First-principles data

gas-phase dissociative ionization e⁻ + AuCl(CNMe) → AuCl + CNMe⁺ + 2 e⁻, CNMe: methyl isocyanide by B2GP-PLYP-D3(BJ)//ωB97X-D3(BJ) (remark: not checked against measurements) → 0 K thermochemical limit for the reaction 14.24 eV
amorphous mixed oxide of indium, gallium and zinc in the atomic proportions 1:3:2, O atom (bonded to 1 In and 2 Ga at 1.84 to 2.12 Å), quenched structure 3, no defects by r2SCAN with semicore states (remark: such values missed their lab check; a learned potential made the glass) → NQCC C_Q for ¹⁷O 5.68 MHz